First-principles data

DFT-PBEsol gives a (11-20) slab of wurtzite GaP (9.6 Å thick) a mean nearest-neighbor separation of 2.327 Å, a z_max − z_min of the slab's atomic positions of 8.012 Å and a minimum nearest-neighbour distance of 2.291 Å.

DFT-PBE gives a (0 0 1) slab of anatase-type SnO2 in I4_1/amd, No. 141 (20.8 Å thick) a mean nearest-neighbor separation of 2.089 Å, a z_max − z_min of the slab's atomic positions of 19.37 Å and a minimum nearest-neighbour distance of 2.080 Å.

DFT-PBEsol gives a (1 0 0) slab of CoNiAl2 in P2_1, No. 4 (13.7 Å thick) a mean nearest-neighbor separation of 2.377 Å, a z_max − z_min of the slab's atomic positions of 12.18 Å and a minimum nearest-neighbour distance of 2.324 Å.

r²SCAN+D3(BJ) gives a two-dimensional crystal of Pd3P2S8 in P-3m1, No. 164 (2-layer) a mean nearest-neighbor separation of 2.099 Å, an out-of-plane distance between the outermost atoms of 15.96 Å and a mean spacing of neighbouring layers of 7.304 Å.

DFT-PBE predicts that a (11-20) slab of FePtNi2 in P-6m2, No. 187 (5.3 Å thick) has a mean nearest-neighbor separation of 2.466 Å, a z_max − z_min of the slab's atomic positions of 4.110 Å and a minimum nearest-neighbour distance of 2.407 Å.

DFT (LDA) predicts that a (1 0 0) slab of ThCr2Si2-type YIr2Si2 (6.0 Å thick) has a mean nearest-neighbor separation of 2.467 Å, a z_max − z_min of the slab's atomic positions of 4.282 Å and a minimum nearest-neighbour distance of 2.321 Å.

DFT-PBEsol predicts that a (110) film of ScInN2 (about 9 Å thick ({100} on the underlying cubic axes), with Y for the outermost Sc) has a mean nearest-neighbor separation of 2.251 Å, an out-of-plane distance between the outermost atoms of 7.092 Å and a shortest interatomic distance between a substituted site and the remainder of the film of 2.282 Å.

DFT-PBEsol gives a (11-20) slab of ScAlN2 in P3m1, No. 156 (8.3 Å thick) a mean nearest-neighbor separation of 1.902 Å, a z_max − z_min of the slab's atomic positions of 6.895 Å and a minimum nearest-neighbour distance of 1.811 Å.

DFT-PBE gives a (0 1 0) slab of W3MoSi8 in Cmmm, No. 65 (3.9 Å thick) a mean nearest-neighbor separation of 2.515 Å, a z_max − z_min of the slab's atomic positions of 2.492 Å and a minimum nearest-neighbour distance of 2.462 Å.

rVV10 gives a two-dimensional crystal of SnGeBi4Te8 in P-1, No. 2 (1-layer slab) a mean nearest-neighbor separation of 3.098 Å, an out-of-plane distance between the outermost atoms of 11.36 Å, an a-axis length of 4.441 Å and a b of 7.705 Å.

DFT-r2SCAN predicts that the (010) surface of CdZnSe2 in Pmc21 (14.4 Å film) has a mean nearest-neighbor separation of 2.498 Å, a z_max − z_min of the slab's atomic positions of 12.39 Å and a minimum nearest-neighbour distance of 2.462 Å.

DFT-PBEsol gives a (0001) slab of CaMg2Sb2 in P-3m1, No. 164 (14.9 Å thick) a mean nearest-neighbor separation of 2.882 Å, a z_max − z_min of the slab's atomic positions of 12.49 Å and a minimum nearest-neighbour distance of 2.751 Å.

rev-vdW-DF2 predicts that a two-dimensional crystal of SnMoO5 in P2_1/m, No. 11 (1-layer slab) has a mean nearest-neighbor separation of 1.876 Å, an out-of-plane distance between the outermost atoms of 7.567 Å, an a-axis length of 3.888 Å and a b of 6.466 Å.

DFT-PBE predicts that a (1 1 0) slab of ZrTiSi4 in F222, No. 22 (4.3 Å thick) has a mean nearest-neighbor separation of 2.479 Å, a z_max − z_min of the slab's atomic positions of 3.061 Å and a minimum nearest-neighbour distance of 2.403 Å.

DFT-PBEsol predicts that the (001) surface of Ta3Ge4Si2 in C2 (20.0 Å film) has a mean nearest-neighbor separation of 2.593 Å, a z_max − z_min of the slab's atomic positions of 18.39 Å and a minimum nearest-neighbour distance of 2.552 Å.

DFT-PBEsol gives the (11-20) surface of NiZnSn2 in P-3m1 (4.2 Å film) a mean nearest-neighbor separation of 2.502 Å, a z_max − z_min of the slab's atomic positions of 2.323 Å and a minimum nearest-neighbour distance of 2.492 Å.